{"formula": "Cd4SeSPo2", "sg": "Fmm2", "xc": "r2SCAN+D3(BJ)+SOC", "remark": "doubtful: it includes the strain energy of another functional's geometry", "E − E(I-4 ordering) [meV/atom]": 19.55}
{"formula": "Ag4Cl2IBr", "sg": "Fmm2", "xc": "DFT (LDA)", "remark": "doubtful: it includes the strain energy of another functional's geometry", "E − E(I-4 ordering) [meV/atom]": 2.141}